Calculated properties

Task: estimate the DFT-r2SCAN result for InGa3Al3As7 (space group R3m).
Answer: unit-cell parameter a 4.054 Å and unit-cell edge length c 69.65 Å